First-principles data

When Ba2N2H (C2/c, #15) is calculated with r²SCAN, the D(E) averaged from about 0.2 eV below to about 0.2 eV above E_F is 0.392 states/eV per atom.